First-principles data

Task: estimate the DFT-LDA result for PdCoO2 delafossite (-0.75% uniaxial deformation along [1-100]).
Answer: density of states within about 0.2 eV of the Fermi energy 0.168 states/eV per atom and ⟨vF⟩ 5.121 10⁵ m/s

Task: estimate the HSE12 result for CsAgHfF6 (P312).
Answer: theoretical energy band gap 6.06 eV

Task: estimate the r2SCAN+SOC result for ZrMoN2 (P-6).
Answer: formation energy per atom -1.17 eV/atom

Q: What does AM05 give for cubic V6AlSn (Pm-3, No. 200) (remark: doubtful: it includes the strain energy of another functional's geometry)?
A: The formation energy per atom is -0.12 eV/atom.